Relaxed structures from a DFT study of interstitial C near the interface of SiO2 on 4H-SiC(1-100)

They can include metastable forms and reference structures, such as a clean host or a free molecule. Learned potentials proposed many of the starting structures, and made any amorphous part.

A periodic cell (C81H4O69Si112, charge +1, net moment 1 μB), relaxed in r2SCAN:
266
Lattice="12.3112 0 0 0 10.0772 0 -0.1149 0.7693 25.09" pbc="T T T"
Si 7.616 5.151 0.239
Si 4.515 5.278 0.207
C 7.713 7.061 0.23
C 1.471 7.18 0.231
C 4.572 7.19 0.21
H 3.016 10.028 0.173
Si 10.724 5.152 0.327
Si 1.466 5.29 0.312
C 10.702 7.047 0.313
Si 6.08 2.682 1.142
Si 3.017 2.781 1.129
C 9.15 4.545 1.147
C 6.059 4.569 1.073
Si 6.137 7.769 1.096
Si 9.177 2.7 1.234
Si 12.281 2.655 1.152
C 12.277 4.543 1.154
C 3.018 4.674 1.191
Si 3.023 7.765 1.156
Si 9.191 7.761 1.191
Si 12.251 7.765 1.153
C 3.027 9.633 1.199
C 12.22 9.642 1.184
C 6.153 9.651 1.165
C 9.179 9.656 1.176
Si 1.482 0.2 2.042
Si 4.577 0.204 2.029
C 1.513 2.092 2.026
C 4.538 2.1 2.01
Si 7.654 0.192 2.094
Si 10.712 0.189 2.096
C 7.623 2.087 2.067
C 10.735 2.083 2.071
Si 6.098 5.216 2.895
Si 9.177 5.216 2.928
Si 12.268 5.205 2.94
C 3.035 7.139 2.93
C 6.134 7.115 2.876
C 9.197 7.113 2.941
C 12.265 7.106 2.919
Si 3.031 5.252 2.956
Si 1.502 2.711 3.817
Si 4.561 2.712 3.805
Si 7.643 2.708 3.832
Si 10.735 2.707 3.837
C 1.496 4.6 3.837
C 4.572 4.602 3.812
C 7.638 4.596 3.807
C 10.722 4.594 3.819
Si 7.657 7.739 3.818
Si 10.737 7.737 3.832
Si 1.493 7.751 3.822
Si 4.588 7.755 3.796
C 1.488 9.639 3.818
C 4.584 9.643 3.806
C 7.66 9.627 3.847
C 10.728 9.625 3.85
Si 3.037 0.188 4.699
Si 6.116 0.191 4.71
Si 9.197 0.186 4.735
Si 12.271 0.189 4.723
C 3.033 2.084 4.7
C 6.104 2.084 4.692
C 9.193 2.083 4.717
C 12.274 2.086 4.711
Si 1.498 5.231 5.616
Si 4.582 5.231 5.59
Si 7.656 5.23 5.592
Si 10.735 5.23 5.6
C 1.502 7.125 5.603
C 4.591 7.127 5.577
C 7.666 7.122 5.591
C 10.743 7.121 5.604
Si 3.037 2.71 6.474
Si 6.119 2.709 6.462
Si 9.205 2.711 6.494
Si 12.273 2.712 6.487
C 3.046 4.601 6.495
C 6.116 4.597 6.467
C 9.202 4.6 6.484
C 12.265 4.601 6.5
Si 3.052 7.747 6.481
Si 9.207 7.749 6.49
Si 12.276 7.748 6.501
Si 6.13 7.75 6.474
C 3.042 9.636 6.477
C 6.127 9.637 6.48
C 9.21 9.637 6.503
C 12.277 9.636 6.496
C 4.583 2.084 7.33
C 1.493 2.085 7.362
C 7.66 2.086 7.355
C 10.747 2.094 7.397
Si 1.505 10.268 7.375
Si 4.585 10.265 7.354
Si 7.668 10.27 7.37
Si 10.75 10.273 7.395
Si 6.124 5.231 8.236
C 6.147 7.123 8.242
Si 3.055 5.229 8.284
Si 9.211 5.235 8.266
Si 12.265 5.232 8.284
C -0.033 7.125 8.286
C 3.063 7.123 8.268
C 9.216 7.128 8.267
Si 1.491 2.705 9.133
Si 4.595 2.711 9.085
Si 7.665 2.715 9.124
C 7.658 4.602 9.101
Si 4.625 7.739 9.138
Si 7.679 7.756 9.147
C 4.6 9.623 9.122
C 7.683 9.641 9.143
Si 10.755 2.721 9.187
C 1.494 4.595 9.154
C 4.612 4.6 9.17
C 10.733 4.612 9.213
Si 1.518 7.75 9.153
Si 10.739 7.756 9.18
C 1.508 9.636 9.154
C 10.764 9.645 9.175
C 3.057 2.054 9.923
C 6.112 2.079 9.966
C 9.199 2.087 10.021
Si 3.066 10.234 10.01
Si 6.133 10.272 9.993
Si 9.223 10.282 10.039
C -0.01 2.106 10.113
Si -0.011 10.279 10.082
Si 7.658 5.243 10.848
Si 1.497 5.242 10.92
C 1.531 7.133 10.933
C 4.674 7.12 10.925
C 7.691 7.142 10.932
Si 4.659 5.228 10.983
Si 10.732 5.266 11.018
C 10.729 7.159 10.989
Si 3.049 2.707 11.621
Si 6.076 2.686 11.72
Si 9.22 2.696 11.79
C 3.048 4.593 11.75
C 9.136 4.572 11.774
Si 3.123 7.705 11.772
Si -0.014 7.772 11.81
Si 6.183 7.808 11.821
C 3.088 9.576 11.799
C 6.15 9.682 11.762
C 9.236 9.701 11.829
Si -0.003 2.764 11.931
C 6.22 4.561 11.871
C -0.032 4.659 11.932
Si 9.194 7.825 11.856
C 0.006 9.635 11.881
C 4.527 2.097 12.608
C 7.616 2.126 12.631
C 1.624 2.064 12.661
C 10.744 2.095 12.714
Si 1.591 10.239 12.695
Si 4.607 10.283 12.656
Si 7.664 10.34 12.66
Si 10.784 10.301 12.763
O 8.723 4.944 13.152
O 3.303 6.93 13.224
O -0.058 7.115 13.318
Si 7.182 4.45 13.53
Si 3.012 5.34 13.453
O 6.396 7.492 13.456
O 9 7.564 13.49
Si 0.104 5.516 13.612
H 10.669 2.478 13.741
O 7.327 2.836 13.893
O 2.134 2.539 13.965
Si 3.78 2.783 14.143
H 4.648 9.82 14.06
O 1.585 5.264 14.201
O 7.631 9.726 14.178
O 1.787 9.782 14.248
O 4.025 4.412 14.343
Si 7.679 8.097 14.294
O 10.886 9.816 14.328
O 11.417 5.085 14.811
O 6.73 5.121 14.903
O 4.211 2.085 15.518
O 2.932 7.776 15.675
Si 1.87 9.015 15.661
Si 11.308 9.434 15.836
O 7.713 7.833 15.897
O 0.345 8.535 15.962
Si 11.405 4.753 16.389
Si 6.214 5.131 16.425
O 5.163 6.369 16.525
O 11.029 3.185 16.58
O 10.085 8.687 16.559
O 11.609 0.682 16.699
Si 4.071 7.504 16.804
O 2.39 10.041 16.829
Si 4.289 2.818 16.955
O 5.609 3.734 16.984
O 0.549 4.979 17.112
O 10.228 5.612 17.09
Si 8.61 8.432 17.119
O 4.754 8.974 17.133
O 3.085 3.876 17.187
O 7.524 5.275 17.335
Si 11.794 2.06 17.453
O 1.026 2.472 17.676
O 7.963 9.861 17.712
Si 1.618 3.977 17.836
Si 3.717 10.093 17.769
O 4.292 1.525 17.964
Si 8.906 5.691 18.012
O 3.217 7.079 18.125
O 8.696 7.303 18.309
O 11.176 2.023 18.943
Si 8.303 10.589 19.11
O 9.109 4.646 19.254
O 3.391 9.48 19.256
O 1.821 4.394 19.384
O 8.124 2.08 19.46
Si 3.085 7.895 19.506
O 9.65 9.882 19.561
O 1.634 7.706 20.119
C 6.561 8.737 20.088
O 7.068 9.836 20.219
Si 8.776 3.425 20.273
Si 11.403 2.098 20.544
O 4.221 7.25 20.477
O 11.38 8.03 20.511
Si 10.553 9.387 20.822
Si 1.242 4.323 20.889
O 0.347 2.977 21.018
O 10.052 2.828 21.054
O 0.332 5.664 21.113
Si 0.412 7.285 21.075
O 11.519 10.656 21.121
Si 5.594 7.496 21.229
O 6.58 6.253 21.314
O 7.902 4.096 21.469
O 2.487 4.179 21.941
O 9.405 9.098 21.923
Si 7.745 5.529 22.22
O 9.033 6.538 22.221
O 0.639 7.87 22.546
O 5.378 8.148 22.644
Si 9.205 7.955 23.041
O 2.91 8.973 23.121
Si 2.758 4.52 23.502
Si 1.378 8.781 23.642
Si 4.416 8.904 23.696
O 0.728 10.287 23.669
O 5.006 10.431 23.703
O 4.105 5.44 23.766
O 7.359 5.374 23.778
O 7.641 0.908 23.855
O 10.477 0.876 23.883
O 1.462 5.423 23.9
O 7.855 8.241 23.915
H 10.627 5.499 24.001
O 10.529 8.127 23.968
Si 11.966 1.042 24.562
Si 6.166 1.1 24.56
Si 9.059 1.218 24.606
O 2.866 3.266 24.565
O 5.932 2.708 24.749
O -0.102 2.659 24.756
O 9.072 2.84 24.815

A periodic cell (C81H4O69Si112), relaxed in r2SCAN:
266
Lattice="12.3112 0 0 0 10.0772 0 -0.1149 0.7693 25.09" pbc="T T T"
Si 7.638 5.178 0.19
Si 4.544 5.281 0.174
C 7.777 7.084 0.208
C 4.624 7.196 0.16
H 3.054 10.031 0.179
Si 1.498 5.293 0.323
C 1.515 7.185 0.277
Si 10.767 5.154 0.352
C 10.761 7.047 0.377
Si 6.113 2.7 1.14
Si 3.045 2.786 1.128
C 6.091 4.584 1.053
C 9.168 4.552 1.128
Si 6.179 7.781 1.061
Si -0.001 2.658 1.163
Si 9.2 2.708 1.23
C 0.004 4.544 1.179
C 3.053 4.679 1.189
Si 3.08 7.768 1.15
Si 9.23 7.77 1.204
Si 12.297 7.767 1.2
C 3.06 9.637 1.205
C 12.249 9.646 1.203
C 6.183 9.664 1.163
C 9.207 9.664 1.186
Si 1.515 0.202 2.048
Si 4.61 0.212 2.027
C 1.543 2.094 2.033
C 4.569 2.109 2.007
Si 7.679 0.199 2.096
Si 10.737 0.196 2.104
C 7.649 2.095 2.07
C 10.757 2.09 2.074
Si 6.123 5.225 2.878
Si 9.193 5.221 2.919
C 3.071 7.144 2.931
C 6.162 7.124 2.858
Si 12.295 5.208 2.954
Si 3.06 5.256 2.953
C 9.22 7.117 2.951
C 12.296 7.109 2.954
Si 1.526 2.714 3.819
Si 4.584 2.717 3.801
Si 7.664 2.714 3.831
Si 10.753 2.711 3.837
C 1.524 4.603 3.844
C 4.599 4.607 3.808
C 7.657 4.602 3.802
C 10.739 4.598 3.819
Si 7.676 7.744 3.816
Si 10.758 7.74 3.844
Si 1.526 7.754 3.832
Si 4.617 7.76 3.792
C 1.513 9.642 3.825
C 4.608 9.648 3.806
C 7.68 9.632 3.849
C 10.747 9.629 3.858
Si -0.02 0.191 4.725
Si 3.06 0.191 4.701
Si 6.135 0.194 4.712
Si 9.214 0.189 4.737
C -0.018 2.089 4.71
C 3.056 2.087 4.699
C 6.124 2.087 4.692
C 9.211 2.087 4.717
Si 1.514 5.232 5.62
Si 4.597 5.234 5.587
Si 7.667 5.233 5.588
Si 10.744 5.232 5.6
C 1.519 7.127 5.613
C 4.607 7.13 5.577
C 7.675 7.125 5.592
C 10.753 7.123 5.614
Si -0.028 2.713 6.485
Si 3.051 2.711 6.472
Si 6.131 2.711 6.461
Si 9.215 2.712 6.493
C 3.06 4.602 6.495
C 6.127 4.598 6.466
C 9.21 4.602 6.483
C 12.275 4.603 6.499
Si -0.025 7.749 6.508
Si 3.066 7.748 6.487
Si 6.141 7.752 6.479
Si 9.213 7.75 6.496
C -0.023 9.636 6.498
C 3.056 9.636 6.478
C 6.138 9.639 6.481
C 9.219 9.638 6.504
C 4.595 2.083 7.327
C 1.504 2.085 7.355
C 7.669 2.086 7.352
C 10.756 2.094 7.394
Si 1.515 10.268 7.373
Si 4.596 10.265 7.357
Si 7.676 10.27 7.373
Si 10.756 10.272 7.396
Si 6.125 5.231 8.236
C 6.147 7.122 8.247
Si 3.058 5.228 8.284
Si 9.211 5.235 8.265
Si 12.265 5.232 8.285
C -0.035 7.125 8.293
C 3.065 7.122 8.273
C 9.213 7.127 8.271
Si 1.492 2.703 9.126
Si 4.596 2.71 9.081
Si 7.665 2.714 9.121
C 7.658 4.602 9.097
Si 4.625 7.737 9.148
C 1.51 9.633 9.149
C 4.601 9.62 9.123
C 7.682 9.639 9.143
Si 10.754 2.719 9.185
C 1.493 4.593 9.151
C 4.61 4.599 9.167
C 10.73 4.611 9.212
Si 1.517 7.747 9.159
Si 7.677 7.754 9.158
Si 10.731 7.754 9.19
C 10.759 9.643 9.172
C 3.055 2.05 9.912
C 6.112 2.075 9.957
C 9.197 2.086 10.016
Si 3.065 10.23 10.01
Si 6.132 10.268 9.996
Si 9.217 10.279 10.043
C -0.01 2.101 10.1
Si -0.014 10.273 10.073
Si 7.645 5.245 10.844
Si 1.485 5.239 10.921
C 1.518 7.129 10.938
C 4.665 7.117 10.934
C 7.678 7.14 10.941
Si 4.647 5.224 10.983
Si 10.716 5.265 11.021
C 10.707 7.156 11
Si 3.035 2.7 11.611
Si 6.067 2.679 11.71
C 3.033 4.588 11.748
Si 9.205 2.699 11.786
C 6.204 4.551 11.848
C 9.116 4.573 11.775
Si 3.112 7.698 11.782
Si -0.035 7.762 11.816
Si 6.175 7.809 11.843
C 3.076 9.569 11.794
C 6.141 9.682 11.761
C 9.221 9.7 11.83
Si -0.013 2.761 11.915
C -0.044 4.653 11.925
Si 9.167 7.823 11.894
C -0.011 9.626 11.859
C 1.606 2.046 12.643
C 4.514 2.09 12.587
C 7.605 2.123 12.626
C 10.733 2.104 12.685
Si 1.566 10.218 12.686
Si 4.595 10.277 12.653
Si 7.652 10.335 12.677
Si 10.773 10.314 12.739
O 8.687 4.956 13.148
O 3.282 6.921 13.236
O 12.22 7.094 13.32
Si 7.142 4.454 13.512
Si 2.985 5.33 13.457
O 6.374 7.516 13.469
O 8.952 7.58 13.522
Si 0.071 5.493 13.62
H 10.669 2.466 13.72
O 2.112 2.517 13.946
O 7.306 2.843 13.88
Si 3.757 2.76 14.122
H 4.628 9.819 14.057
O 1.556 5.248 14.199
O 1.72 9.698 14.216
O 7.609 9.742 14.192
O 3.987 4.386 14.336
O 10.914 9.902 14.3
Si 7.637 8.111 14.379
O 11.383 5.021 14.802
O 6.574 5.123 14.829
O 4.188 2.03 15.473
O 2.75 7.71 15.749
Si 1.724 8.975 15.659
Si 11.141 9.388 15.812
O 0.195 8.508 15.943
O 7.539 7.841 15.967
O 9.804 8.619 16.218
Si 11.298 4.653 16.377
Si 6.066 5.123 16.359
O 10.942 3.074 16.533
O 5.038 6.374 16.478
O 11.399 0.563 16.804
Si 3.949 7.493 16.834
O 2.232 10.072 16.76
Si 4.151 2.789 16.902
O 2.871 3.766 17.042
O 5.412 3.764 16.952
O 10.104 5.473 17.068
O 4.578 8.994 17.097
O 0.411 4.888 17.151
O 7.418 5.111 17.193
Si 8.521 8.409 17.245
Si 11.616 1.967 17.502
Si 3.545 10.114 17.724
O 0.841 2.383 17.791
Si 1.486 3.875 17.84
O 4.135 1.535 17.934
O 7.642 9.692 17.92
Si 8.748 5.514 17.956
O 3.206 7.075 18.225
O 8.51 7.089 18.268
O 9.932 8.938 18.538
O 10.951 1.958 18.984
O 8.892 4.385 19.141
O 3.156 9.558 19.203
O 1.841 4.314 19.358
Si 7.855 10.293 19.447
C 9.664 9.648 19.515
Si 3.362 7.982 19.559
O 7.801 1.867 19.765
O 4.869 7.745 20.074
Si 8.521 3.3 20.306
O 11.893 8.237 20.463
O 6.926 9.397 20.479
Si 11.251 2.191 20.569
O 2.223 7.551 20.596
Si 1.238 4.342 20.855
Si 10.865 9.417 20.891
O 0.165 3.143 20.96
O 9.856 2.806 21.097
O 0.439 5.741 21.067
Si 6.097 8.088 21.052
O 11.588 0.743 21.228
O 6.981 6.74 21.238
Si 0.736 7.324 21.16
O 7.761 4.229 21.43
O 2.445 4.12 21.947
O 9.707 8.993 21.939
Si 7.809 5.688 22.163
O 9.262 6.445 22.357
O 5.443 8.322 22.503
O 0.685 7.823 22.679
Si 9.384 7.909 23.077
O 2.943 9.011 23.152
Si 2.755 4.5 23.494
Si 4.484 8.937 23.624
O 7.316 5.499 23.71
Si 1.433 8.795 23.704
O 0.763 10.292 23.698
O 4.999 10.494 23.732
O 4.103 5.418 23.754
O 7.664 0.909 23.862
O 10.503 0.877 23.901
O 1.472 5.412 23.915
O 8.002 8.259 23.899
H 10.712 5.508 24.031
O 10.662 8.149 24.049
Si 11.991 1.042 24.578
Si 6.19 1.125 24.56
Si 9.081 1.218 24.611
O 2.876 3.255 24.571
O 5.974 2.735 24.749
O -0.08 2.662 24.77
O 9.093 2.841 24.816

A periodic cell (C81H4O69Si112), relaxed in r2SCAN:
266
Lattice="12.3112 0 0 0 10.0772 0 -0.1149 0.7693 25.09" pbc="T T T"
C 4.607 7.199 0.135
Si 7.624 5.181 0.188
Si 4.537 5.283 0.169
C 7.759 7.085 0.202
C 1.484 7.19 0.216
H 3.034 10.045 0.167
Si 10.753 5.158 0.34
Si 1.487 5.296 0.293
C 10.741 7.053 0.359
Si 6.16 7.784 1.046
Si 6.096 2.703 1.136
Si 3.03 2.79 1.132
C 6.079 4.587 1.054
C 9.156 4.556 1.123
Si 3.054 7.772 1.112
Si 9.185 2.712 1.223
Si 12.295 2.665 1.155
C -0.006 4.55 1.163
C 3.038 4.686 1.178
Si 9.213 7.774 1.192
Si 12.28 7.772 1.174
C 3.042 9.641 1.189
C 6.165 9.667 1.155
C 9.191 9.668 1.175
C 12.232 9.652 1.186
Si 1.497 0.206 2.036
Si 4.591 0.214 2.018
C 1.526 2.099 2.031
C 4.554 2.112 2.008
Si 7.663 0.202 2.086
Si 10.722 0.2 2.092
C 7.634 2.099 2.065
C 10.743 2.095 2.068
C 6.145 7.129 2.847
Si 6.109 5.229 2.874
Si 9.181 5.226 2.911
Si 12.284 5.214 2.94
Si 3.044 5.263 2.941
C 9.206 7.122 2.942
C 12.284 7.115 2.934
C 3.051 7.151 2.905
Si 1.51 2.719 3.815
Si 4.57 2.722 3.799
Si 7.65 2.719 3.826
Si 10.74 2.716 3.831
C 1.51 4.609 3.836
C 4.583 4.613 3.802
C 7.644 4.607 3.798
C 10.728 4.604 3.81
Si 7.661 7.748 3.806
Si 10.746 7.745 3.831
Si 1.511 7.76 3.817
Si 4.599 7.765 3.776
C 1.497 9.647 3.816
C 7.665 9.636 3.842
C 10.733 9.634 3.849
C 4.591 9.652 3.8
Si 3.044 0.196 4.695
Si 6.12 0.199 4.705
Si 9.2 0.194 4.731
Si 12.277 0.197 4.719
C 3.041 2.093 4.698
C 6.11 2.093 4.69
C 9.198 2.092 4.714
C 12.278 2.094 4.708
Si 1.5 5.238 5.612
Si 4.583 5.239 5.58
Si 7.654 5.238 5.583
Si 10.732 5.237 5.593
C 1.506 7.133 5.601
C 4.591 7.136 5.566
C 7.662 7.13 5.584
C 10.741 7.128 5.604
Si 3.036 2.717 6.47
Si 6.118 2.716 6.458
Si 9.203 2.718 6.49
Si 12.27 2.719 6.483
C 3.046 4.608 6.492
C 6.114 4.604 6.462
C 9.199 4.607 6.479
C 12.263 4.609 6.495
Si 3.051 7.754 6.478
Si 6.127 7.757 6.469
Si 9.201 7.755 6.487
Si 12.274 7.754 6.499
C 3.04 9.643 6.475
C 6.124 9.644 6.477
C 9.206 9.644 6.5
C 12.274 9.642 6.494
C 4.581 2.089 7.326
C 1.49 2.092 7.358
C 7.657 2.092 7.352
C 10.743 2.1 7.395
Si 1.5 10.274 7.374
Si 4.581 10.271 7.353
Si 7.664 10.275 7.369
Si 10.744 10.278 7.395
Si 6.114 5.236 8.232
C 6.135 7.128 8.24
Si 3.045 5.234 8.281
Si 9.201 5.24 8.262
Si 12.254 5.238 8.281
C 3.052 7.129 8.266
C 9.203 7.133 8.265
C 12.265 7.131 8.287
Si 1.479 2.709 9.129
Si 4.584 2.715 9.081
Si 7.655 2.719 9.122
C 7.647 4.607 9.096
Si 4.612 7.743 9.14
C 4.586 9.627 9.12
C 7.671 9.645 9.142
Si 10.743 2.725 9.187
C 1.481 4.6 9.151
C 4.599 4.605 9.166
C 10.72 4.617 9.211
Si 1.505 7.754 9.154
Si 7.666 7.76 9.15
Si 10.721 7.76 9.185
C 1.493 9.641 9.155
C 10.748 9.649 9.175
C 3.044 2.058 9.916
C 6.101 2.081 9.959
C 9.187 2.091 10.02
Si 3.051 10.237 10.011
Si 6.119 10.275 9.993
Si 9.206 10.284 10.046
C -0.023 2.11 10.11
Si -0.032 10.282 10.086
Si 7.637 5.246 10.845
Si 1.474 5.246 10.922
C 1.508 7.137 10.933
C 4.652 7.123 10.926
C 7.669 7.144 10.936
Si 4.638 5.23 10.981
Si 10.71 5.269 11.022
C 10.7 7.162 10.998
Si 3.026 2.708 11.615
Si 6.057 2.686 11.713
C 3.025 4.596 11.747
Si 9.199 2.698 11.792
C 9.111 4.574 11.774
Si 3.1 7.706 11.778
Si -0.04 7.775 11.813
Si 6.159 7.811 11.827
C 3.062 9.578 11.797
C 6.126 9.685 11.759
C 9.208 9.704 11.836
Si -0.024 2.766 11.93
C 6.197 4.559 11.858
C -0.055 4.662 11.934
Si 9.161 7.828 11.882
C -0.03 9.638 11.884
C 4.506 2.097 12.592
C 7.594 2.126 12.628
C 1.601 2.057 12.653
C 10.723 2.102 12.713
Si 1.556 10.229 12.697
Si 4.582 10.284 12.654
Si 7.636 10.339 12.67
Si 10.747 10.307 12.787
O 8.689 4.954 13.148
O 3.276 6.933 13.233
O 12.234 7.117 13.316
Si 7.146 4.455 13.524
Si 2.984 5.34 13.455
O 6.356 7.502 13.456
O 8.945 7.576 13.516
Si 0.074 5.52 13.625
H 10.652 2.488 13.739
O 7.3 2.841 13.883
O 2.113 2.529 13.954
Si 3.758 2.776 14.13
H 4.618 9.825 14.057
O 1.557 5.253 14.199
O 1.711 9.721 14.228
O 7.585 9.734 14.186
O 3.998 4.404 14.328
Si 7.62 8.104 14.338
O 10.795 9.858 14.359
O 11.38 5.114 14.821
O 6.642 5.12 14.87
O 4.192 2.067 15.49
O 2.724 7.719 15.747
Si 1.704 8.99 15.67
O 7.573 7.836 15.934
O 0.172 8.531 15.937
Si 11.133 9.434 15.893
Si 11.317 4.717 16.39
Si 6.082 5.156 16.384
O 5.026 6.388 16.422
O 10.985 3.132 16.472
O 9.855 8.741 16.556
O 11.466 0.637 16.804
Si 3.938 7.5 16.813
O 2.224 10.074 16.774
Si 4.184 2.82 16.924
O 5.478 3.768 16.966
O 2.947 3.854 17.083
O 10.099 5.505 17.087
O 4.572 9.003 17.078
O 0.436 4.935 17.166
Si 8.43 8.406 17.23
O 7.384 5.303 17.283
Si 11.674 2.055 17.465
O 0.925 2.416 17.674
Si 3.542 10.119 17.73
Si 1.526 3.914 17.831
O 4.131 1.546 17.937
Si 8.77 5.595 18.009
O 7.692 9.693 17.953
O 3.239 7.057 18.215
O 8.627 7.204 18.339
O 11.774 7.928 18.782
O 11.044 2.19 18.94
O 8.882 4.446 19.165
O 3.166 9.532 19.204
O 1.829 4.263 19.381
Si 3.425 7.957 19.549
Si 7.933 10.312 19.471
O 9.507 9.962 19.612
O 7.805 1.894 19.745
O 4.958 7.768 20.003
C 11.803 8.136 19.985
Si 8.525 3.316 20.304
Si 11.254 2.201 20.544
O 6.986 9.422 20.49
O 2.347 7.455 20.626
Si 10.577 9.465 20.705
Si 1.27 4.256 20.895
Si 6.143 8.116 21.036
O 11.48 0.686 21.082
O 9.87 2.84 21.082
O 0.206 3.056 21.055
O 0.507 5.664 21.149
Si 0.807 7.251 21.081
O 7.008 6.758 21.247
O 7.75 4.226 21.437
O 9.623 8.965 21.904
O 2.502 4.049 21.959
Si 7.811 5.683 22.17
O 9.27 6.42 22.379
O 0.606 7.964 22.511
O 5.423 8.345 22.46
Si 9.371 7.905 23.064
O 2.92 9.001 23.119
Si 2.774 4.48 23.495
Si 1.389 8.818 23.631
Si 4.463 8.938 23.592
O 7.299 5.498 23.711
O 0.756 10.329 23.678
O 4.976 10.496 23.723
O 4.119 5.399 23.755
O 7.643 0.912 23.854
O 10.485 0.887 23.883
O 1.491 5.417 23.885
O 7.989 8.251 23.895
H 10.704 5.504 24.023
O 10.652 8.16 24.032
Si 6.168 1.128 24.55
Si 11.972 1.057 24.56
Si 9.064 1.222 24.598
O 2.868 3.247 24.583
O 5.954 2.737 24.745
O -0.099 2.674 24.763
O 9.074 2.844 24.81
